First-principles data

PbCd2Te3 (space group C2/c)
functional: r²SCAN
formation enthalpy: -0.43 eV per atom

SnGeIn₄Se₈ (space group #160)
functional: AM05
remark: doubtful: it includes the strain energy of another functional's geometry
formation enthalpy: -0.38 eV per atom

Sc₂V₃Rh (space group #166)
functional: OFR2
formation enthalpy: -0.19 eV per atom

PtIrCu₂Al₂ (space group #42)
functional: r2SCAN-L
formation enthalpy: -0.16 eV per atom

CoNiAs (space group #216)
functional: HSE
remark: doubtful: it includes the strain energy of another functional's geometry
formation enthalpy: -0.03 eV per atom

Nb₈V (space group #139)
functional: PET-MAD-S 1.6 (machine-learned potential)
formation enthalpy: 0.01 eV per atom

TiNbPb₂As₂ (space group #99)
functional: HSE
formation enthalpy: 0.07 eV per atom

Ba₂BiSb₃Se₈ (space group #8)
functional: rev-vdW-DF2
formation enthalpy: -0.76 eV per atom

TiPt₇ (space group #139)
functional: LAK
remark: doubtful: it includes the strain energy of another functional's geometry
formation enthalpy: -0.48 eV per atom

W2NbSe6 (space group Cm)
functional: r2SCAN+D3(BJ)
formation enthalpy: -0.73 eV per atom

CaGeTe2 (space group Imma)
functional: HSE
formation enthalpy: -0.87 eV per atom

Ba₂Ir₃Pt (space group #15)
functional: BLYP
remark: doubtful: it includes the strain energy of another functional's geometry
formation enthalpy: -0.35 eV per atom

MgIn₂SnAs₄ (space group #1)
functional: PET-MAD-S 1.6 (machine-learned potential)
formation enthalpy: -0.39 eV per atom

AgLiCdSiS₄ (space group #82)
functional: BLYP
formation enthalpy: -0.80 eV per atom

Hg₉Li (space group #47)
functional: optB88-vdW
remark: doubtful: it includes the strain energy of another functional's geometry
formation enthalpy: -0.03 eV per atom

CFN (space group #59)
functional: rVV10
formation enthalpy: -0.12 eV per atom

MoIr (space group R-3m)
functional: GGA-PBEsol
formation enthalpy: -0.13 eV per atom

Co₅Ni₃ (space group #119)
functional: r2SCAN-L
remark: doubtful: it includes the strain energy of another functional's geometry
formation enthalpy: 0.00 eV per atom

cadmium dolomite (MgCdC₂O₆)
functional: DFT-LDA
remark: doubtful: it includes the strain energy of another functional's geometry
formation enthalpy: -1.98 eV per atom

Pb₂ZrO₂Se₂ (space group #139)
functional: r²SCAN
formation enthalpy: -1.75 eV per atom

TaNi3AlGa (space group Pmmm)
functional: MACE-MPA-0 (machine-learned potential)
formation enthalpy: -0.43 eV per atom

BaAgZn₂ (space group #166)
functional: PET-OMat-S (machine-learned potential)
formation enthalpy: -0.21 eV per atom

KInCl₃ (space group #146)
functional: r2SCAN+D3(BJ)
remark: doubtful: it includes the strain energy of another functional's geometry
formation enthalpy: -1.69 eV per atom

Hf₄NbVSe₆Te₆ (space group #1)
functional: rVV10
formation enthalpy: -0.82 eV per atom